Computed values

crystal; symmetry; system; theory; result
NiWSi; Pnma; (210) surface; the study of adsorption in HSE06+D4 (starting from r²SCAN's structures); adsorption energy of O by HSE06+D4 -0.96 eV
Ga2CuAsS2; I-4m2; (001) surface; the study of adsorption in HSE06+D4 (starting from r²SCAN's structures); "adsorption energy of O by HSE06+D4 2.03 eV; adsorption energy of S by HSE06+D4 1.07 eV; adsorption energy of O less that of S by HSE06+D4 0.956 eV"